Q: What does DFT-r2SCAN give for a neutral Cu vacancy in Cu2MnS4Zr (space group No. 42) (32-atom cell, from the pure elements) (remark: doubtful)?
A: The formation energy is 1.10 eV.

Q: What does DFT-HSE06 give for a neutral Zn vacancy in La2Rh3Si4Zn (space group No. 115) (40-atom cell, from the pure elements) (remark: doubtful: it includes the strain energy of another functional's geometry)?
A: The formation energy is 1.46 eV.